CsYIn₂I₂Br₄ (P1) by r²SCAN (remark: doubtful: the cell and its end members may not have kept one structure) => alloy formation enthalpy from the R3 parent compounds CsYIn₂Br₆ and CsYIn₂I₆ -9.472 meV atom⁻¹
CsYIn2I4Br2 (P1) by optB86b-vdW (remark: doubtful: it includes the strain energy of another functional's geometry) => alloy formation enthalpy from the R3 parent compounds CsYIn₂Br₆ and CsYIn₂I₆ -2.470 meV atom⁻¹